Simulation summary

Fe6Ge2B (No. 189) by DFT (r2SCAN) => formation energy from the elements -0.11 eV per atom
YMn2GeC (Cmcm) by DFT (r2SCAN) => formation energy from the elements -0.45 eV per atom
Zr2V2FeCo (No. 12) by DFT (r2SCAN) => formation energy from the elements -0.12 eV per atom
Sb2SiSe4 (No. 160) by vdW-DF-cx => formation energy from the elements -0.17 eV per atom